DFT results

Q: What does scalar-relativistic ωB97M-V give for a free pair of neutral chlorine and ruthenium atoms (lowest-energy state found, with respect to the isolated atoms) (remark: not checked against measurements)?
A: The interaction energy ΔE$_{int}$ at 0.6 Å is 779.4 eV, the interaction energy ΔE$_{int}$ at 0.7 Å is 473.3 eV, the interaction energy ΔE$_{int}$ at 0.8 Å is 290.3 eV, the interaction energy ΔE$_{int}$ at 0.9 Å is 174.4 eV, the interaction energy ΔE$_{int}$ at 1 Å is 105.9 eV and the interaction energy ΔE$_{int}$ at 1.1 Å is 65.20 eV.

Q: What does scalar-relativistic PBE0 give for an isolated pair of neutral C and Ge atoms (lowest electronic state found, relative to the separate atoms) (remark: not checked against measurements)?
A: The interaction energy ΔE$_{int}$ at 0.9 Å is 47.05 eV, the interaction energy ΔE$_{int}$ at 1 Å is 28.23 eV, the interaction energy ΔE$_{int}$ at 1.1 Å is 15.97 eV, the interaction energy ΔE$_{int}$ at 1.2 Å is 8.032 eV, the interaction energy ΔE$_{int}$ at 1.3 Å is 3.049 eV and the interaction energy ΔE$_{int}$ at 1.4 Å is 0.074 eV.

Task: estimate the scalar-relativistic ωB97M-V result for a free pair of neutral strontium and zirconium atoms (lowest-energy state found, with respect to the isolated atoms) (remark: not checked against measurements).
Answer: interaction energy ΔE$_{int}$ at 0.3 Å 9487.0 eV, interaction energy ΔE$_{int}$ at 0.35 Å 6329.6 eV, interaction energy ΔE$_{int}$ at 0.4 Å 4444.8 eV, interaction energy ΔE$_{int}$ at 0.45 Å 3244.8 eV, interaction energy ΔE$_{int}$ at 0.5 Å 2321.9 eV and interaction energy ΔE$_{int}$ at 0.6 Å 1264.4 eV

Task: estimate the scalar-relativistic ωB97M-V result for a free pair of neutral silicon and iodine atoms (lowest-energy state found, with respect to the isolated atoms) (remark: not checked against measurements).
Answer: interaction energy ΔE$_{int}$ at 0.6 Å 825.5 eV, interaction energy ΔE$_{int}$ at 0.7 Å 503.4 eV, interaction energy ΔE$_{int}$ at 0.8 Å 311.1 eV, interaction energy ΔE$_{int}$ at 0.9 Å 199.7 eV, interaction energy ΔE$_{int}$ at 1 Å 133.3 eV and interaction energy ΔE$_{int}$ at 1.1 Å 91.48 eV

Q: What does scalar-relativistic LDA give for a free pair of neutral beryllium and barium atoms (lowest-energy state found, with respect to the isolated atoms) (remark: not checked against measurements)?
A: The interaction energy ΔE$_{int}$ at 1.5 Å is 8.926 eV, the interaction energy ΔE$_{int}$ at 1.6 Å is 6.366 eV, the interaction energy ΔE$_{int}$ at 1.8 Å is 3.342 eV, the interaction energy ΔE$_{int}$ at 2 Å is 1.643 eV, the interaction energy ΔE$_{int}$ at 2.2 Å is 0.675 eV and the interaction energy ΔE$_{int}$ at 2.4 Å is 0.199 eV.

Q: What does scalar-relativistic Hartree-Fock give for a free pair of neutral gallium and rhodium atoms (lowest-energy state found, with respect to the isolated atoms) (remark: not checked against measurements)?
A: The interaction energy ΔE$_{int}$ at 0.7 Å is 626.8 eV, the interaction energy ΔE$_{int}$ at 0.8 Å is 378.8 eV, the interaction energy ΔE$_{int}$ at 0.9 Å is 238.0 eV, the interaction energy ΔE$_{int}$ at 1 Å is 151.7 eV, the interaction energy ΔE$_{int}$ at 1.1 Å is 97.63 eV and the interaction energy ΔE$_{int}$ at 1.2 Å is 62.45 eV.

Task: estimate the scalar-relativistic CCSD(T) result for an isolated pair of neutral Mn and Y atoms (lowest electronic state found, relative to the separate atoms) (remark: not checked against measurements).
Answer: interaction energy ΔE$_{int}$ at 0.9 Å 174.7 eV, interaction energy ΔE$_{int}$ at 1 Å 104.1 eV, interaction energy ΔE$_{int}$ at 1.1 Å 63.28 eV, interaction energy ΔE$_{int}$ at 1.2 Å 38.67 eV, interaction energy ΔE$_{int}$ at 1.3 Å 23.47 eV and interaction energy ΔE$_{int}$ at 1.4 Å 14.17 eV

Task: estimate the scalar-relativistic LDA result for an isolated pair of neutral Xe and W atoms (lowest electronic state found, relative to the separate atoms) (remark: not checked against measurements).
Answer: interaction energy ΔE$_{int}$ at 0.4 Å 8513.0 eV, interaction energy ΔE$_{int}$ at 0.45 Å 5891.0 eV, interaction energy ΔE$_{int}$ at 0.5 Å 4216.7 eV, interaction energy ΔE$_{int}$ at 0.6 Å 2318.4 eV, interaction energy ΔE$_{int}$ at 0.7 Å 1331.6 eV and interaction energy ΔE$_{int}$ at 0.8 Å 790.7 eV

Q: What does scalar-relativistic CCSD(T) give for a free pair of neutral boron and niobium atoms (lowest-energy state found, with respect to the isolated atoms) (remark: not checked against measurements)?
A: The interaction energy ΔE$_{int}$ at 0.9 Å is 57.47 eV, the interaction energy ΔE$_{int}$ at 1 Å is 34.28 eV, the interaction energy ΔE$_{int}$ at 1.1 Å is 19.86 eV, the interaction energy ΔE$_{int}$ at 1.2 Å is 10.99 eV, the interaction energy ΔE$_{int}$ at 1.3 Å is 5.056 eV and the interaction energy ΔE$_{int}$ at 1.4 Å is 1.422 eV.

Task: estimate the scalar-relativistic CCSD(T) result for a free pair of neutral iodine and platinum atoms (lowest-energy state found, with respect to the isolated atoms) (remark: not checked against measurements; lacks spin-orbit coupling, which matters here).
Answer: interaction energy ΔE$_{int}$ at 2 Å -0.112 eV and interaction energy ΔE$_{int}$ at 2.2 Å -2.282 eV

Q: What does scalar-relativistic Hartree-Fock give for a free pair of neutral arsenic and niobium atoms (lowest-energy state found, with respect to the isolated atoms) (remark: not checked against measurements)?
A: The interaction energy ΔE$_{int}$ at 0.3 Å is 8580.5 eV, the interaction energy ΔE$_{int}$ at 0.35 Å is 5781.2 eV, the interaction energy ΔE$_{int}$ at 0.4 Å is 3999.3 eV, the interaction energy ΔE$_{int}$ at 0.45 Å is 2880.7 eV, the interaction energy ΔE$_{int}$ at 0.5 Å is 2135.8 eV and the interaction energy ΔE$_{int}$ at 0.6 Å is 1128.6 eV.

Task: estimate the scalar-relativistic PBE0 result for a free pair of neutral argon and molybdenum atoms (lowest-energy state found, with respect to the isolated atoms) (remark: not checked against measurements).
Answer: interaction energy ΔE$_{int}$ at 0.6 Å 799.1 eV, interaction energy ΔE$_{int}$ at 0.7 Å 491.7 eV, interaction energy ΔE$_{int}$ at 0.8 Å 309.2 eV, interaction energy ΔE$_{int}$ at 0.9 Å 193.2 eV, interaction energy ΔE$_{int}$ at 1 Å 123.7 eV and interaction energy ΔE$_{int}$ at 1.1 Å 82.29 eV